Computed values

## bare W(110) vs. amorphous Si3N4 (4.3 nm⁻² NH2, 4.3 nm⁻² NH), initial uptake of SiH3(NSi2H6) after the inhibitor aniline (100 Pa; a layer with a one-molecule gap in each cell wherever it stays), partial pressure of the precursor: 10 Pa
transition-state theory on optB88-vdW//r2SCAN+rVV10 (no better than guessing on published processes) results
remark: r2SCAN+rVV10 missed its lab check on sticking probabilities; first steps on ideal surfaces, not a film's selectivity; one patch of a glass that a learned potential made; the slab has a lower form; this approach missed its lab check on selectivity; uptake on Si3N4 may be too low; uptake on W(110) may be too high
log10 of the ratio of the uptake rate on W(110) to that on Si3N4 at 150 °C: 8.4
log10 of the ratio of the uptake rate on W(110) to that on Si3N4 at 250 °C: 7.8
log10 of the ratio of the uptake rate on W(110) to that on Si3N4 at 350 °C: 7.4